Simulation summary

Y<sub>3</sub>Zn<sub>2</sub>CdIn<sub>6</sub> (C2/m, monoclinic), uniaxial strain ∥ [010]: +2%
functional: PET-OMAD-S (machine-learned potential)
remark: without LO-TO splitting
ω<sub>max</sub>(Γ): 184 cm-1

In<sub>3</sub>GaAs<sub>4</sub> (R3m, rhombohedral)
functional: GGA-PBEsol
remark: without LO-TO splitting
ω<sub>max</sub>(Γ): 247 cm-1